Calculated properties

[MACE-MPA-0 (machine-learned potential)] Ba₂ZrTiO₆ (P4mm), point defect V_{O}⁰ (next to 2 Zr), 40-atom cell, from the pure elements: formation enthalpy = 5.7 eV